## In2Ga5 [C2/m]
r2SCAN results
interband ε2 (3 eV): 9.4
interband ε2 (5 eV): 2.4